DFT results

Task: estimate the r2SCAN+rVV10 result for monoclinic Ba2Bi2O2S3 (C2/m).
Answer: formation energy -1.76 eV per atom

Q: What does r2SCAN meta-GGA give for trigonal CsCrMo2O8 (P-3m1)?
A: The formation energy is -2.27 eV per atom.

Task: estimate the r2SCAN meta-GGA result for MnTl2Bi2 (Ibam).
Answer: formation energy 0.05 eV per atom

Q: What does r2SCAN meta-GGA give for orthorhombic K2CuTaS4 (Fddd)?
A: The formation energy is -1.26 eV per atom.

Task: estimate the DFT (PBE) result for orthorhombic Ba2CdBi2 (Ibam).
Answer: formation energy -0.78 eV per atom

Task: estimate the r2SCAN+D3 result for monoclinic MgF2·4H2O (C2/m).
Answer: formation energy -1.58 eV per atom

Q: What does r2SCAN meta-GGA give for trigonal Ta2Re2Si (P-3m1)?
A: The formation energy is -0.01 eV per atom.

Task: estimate the HSE06 hybrid DFT result for orthorhombic Y3AlO6 (Cmc2_1).
Answer: formation energy -3.58 eV per atom

Task: estimate the r2SCAN+rVV10 result for rhombohedral CaCrN2 (R-3m).
Answer: formation energy -0.94 eV per atom

Task: estimate the r2SCAN+rVV10 result for tetragonal Mn2Rh3Ge (I4/mmm).
Answer: formation energy -0.58 eV per atom

Q: What does r2SCAN+rVV10 give for BaSiO2S (P212121)?
A: The formation energy is -2.78 eV per atom.

Q: What does r2SCANh give for PbBeO2 (P3121)?
A: The formation energy is -1.81 eV per atom.

Q: What does r2SCAN meta-GGA give for cubic MnNi2Cd (Fm-3m)?
A: The formation energy is -0.07 eV per atom.

Q: What does DFT (PBE) give for cubic dicobalt silicide (Fm-3m)?
A: The formation energy is -0.20 eV per atom.
When Co2Si (Co2Si type, orthorhombic, Pnma) is measured, the formation enthalpy is -27.6 kcal/mol.

Task: estimate the r2SCAN meta-GGA result for cubic KPaO3 (Pm-3m).
Answer: formation energy -3.38 eV per atom

Q: What does DFT (PBE) give for tetragonal SrAuGe3 (I4mm)?
A: The formation energy is -0.41 eV per atom.

Q: What does r2SCAN meta-GGA give for orthorhombic La3Cr3O8 (Pmmm)?
A: The formation energy is -3.00 eV per atom.

Q: What does r2SCAN+rVV10 give for tetragonal NaCaBi (P4/nmm)?
A: The formation energy is -0.71 eV per atom.

Q: What does DFT (PBE) give for tetragonal V2SiO7 (I-4)?
A: The formation energy is -2.40 eV per atom.

Task: estimate the DFT (PBE) result for Mo6AlGe (Pm-3).
Answer: formation energy -0.20 eV per atom

Q: What does DFT (PBE) give for monoclinic CuMn2Cl6 (C2/m)?
A: The formation energy is -0.92 eV per atom.

Q: What does r2SCAN meta-GGA give for tetragonal ThMn2Zn2 (I4/mmm)?
A: The formation energy is -0.15 eV per atom.

Task: estimate the r2SCAN meta-GGA result for ThCo2B2 (I4/mmm).
Answer: formation energy -0.48 eV per atom

Q: What does r2SCAN+rVV10 give for monoclinic K2Na2WO5 (C2/m)?
A: The formation energy is -2.17 eV per atom.